DFT results

compound & system & functional & remark & result \\
\hline
amorphous In-Zn-O with In:Zn = 5:1 & O atom (bonded to 4 In at 2.08 to 2.29 Å), quenched sample no. 7, free of defects & LAK on r2SCAN geometries & such values missed their lab check; a learned potential made the glass & ¹⁷O QCC (C_Q) 1.86 MHz \\
amorphous In-Ga-O with In:Ga = 1:2 & O atom (bonded to 1 In and 2 Ga; 3.88 Å from the defect) (the lower in coupling of 2 such) at an O vacancy holding two H (charge +2; as one H on metal and a hydroxyl; the missing O was bonded to 2 Ga; nearest metals Ga at 1.8 Å, Ga at 2.0 Å, Ga at 2.7 Å, In at 3.3 Å and In at 3.5 Å) & r²SCAN & such values missed their lab check; a learned potential made the glass & ¹⁷O QCC (C_Q) 5.02 MHz; η$_{Q}$ 0.61 \\
amorphous Ga-Zn-O with Ga:Zn = 5:1 & O atom (bonded to 3 Ga; 3.93 Å from the defect) at an O vacancy (charge 0; the missing O was bonded to 3 Ga; nearest metals Ga at 1.5 Å, Ga at 1.6 Å, Ga at 2.1 Å, Ga at 3.6 Å and Ga at 3.7 Å) & HSE06 on r2SCAN geometries & such values missed their lab check; a learned potential made the glass; the sign means little, as η is near 1 & ¹⁷O QCC (C_Q) -4.43 MHz \\
a-In–Ga–Zn–O with cation ratio In:Ga:Zn = 1:4:1 & O atom (bonded to 1 In and 2 Ga; 2.95 Å from the defect) at an O vacancy (charge 0; the missing O was bonded to 3 Ga; nearest metals Ga at 1.2 Å, Ga at 1.7 Å, Ga at 3.0 Å, Zn at 3.1 Å and Ga at 3.5 Å) & HSE06 on r2SCAN geometries & such values missed their lab check; a learned potential made the glass & ¹⁷O QCC (C_Q) 2.84 MHz \\
amorphous Ga-Zn oxide (Ga:Zn = 1:2) & O atom (bonded to 1 Ga and 3 Zn; 3.12 Å from the defect) at an O vacancy with one H 2.4 Å away (charge -1; as H on metal; the missing O was bonded to 1 Ga and 3 Zn; the metals nearest to the vacant site are Zn at 1.6 Å, Ga at 1.8 Å, Zn at 2.0 Å, Zn at 2.5 Å and Zn at 3.5 Å) & r²SCAN & such values missed their lab check; a learned potential made the glass; metals trap two of the electrons, and in HSE06 such forms are almost never as stable as charge +1 & ¹⁷O QCC (C_Q) -3.50 MHz; η$_{Q}$ 0.47 \\
amorphous In-Zn-O with In:Zn = 1:1 & O atom (bonded to 3 In and 1 Zn; to 3 In without the defect; 3.53 Å from the defect) at an O vacancy (charge 0; the missing O was bonded to 2 In and 2 Zn; nearest metals Zn at 1.7 Å, In at 1.8 Å, In at 2.1 Å, Zn at 2.3 Å and Zn at 3.0 Å) & LAK on r2SCAN geometries & such values missed their lab check; a learned potential made the glass & ¹⁷O QCC (C_Q) -1.66 MHz \\
amorphous Ga-Zn-O with Ga:Zn = 2:1 & O atom (bonded to 2 Ga and 2 Zn; 3.29 Å from the defect) at an O vacancy holding two H (charge +2; as one H on metal and a hydroxyl; the missing O was bonded to 2 Ga and 2 Zn; nearest metals Ga at 1.7 Å, Ga at 2.3 Å, Zn at 2.4 Å, Zn at 2.5 Å and Ga at 3.5 Å) & HSE06 on r2SCAN geometries & such values missed their lab check; a learned potential made the glass & ¹⁷O QCC (C_Q) -2.49 MHz \\
amorphous In-Zn-O with In:Zn = 2:1 & O atom (bonded to 2 In and 1 Zn; to 3 In and 1 Zn without the defect; 1.89 Å from the defect) at an O vacancy (charge +2; the missing O was bonded to 2 In and 1 Zn; nearest metals In at 2.1 Å, Zn at 2.4 Å, In at 3.0 Å, Zn at 3.0 Å and In at 3.2 Å) & LAK on r2SCAN geometries & such values missed their lab check; a learned potential made the glass; includes a lasting rearrangement of the glass & ¹⁷O QCC (C_Q) 3.02 MHz \\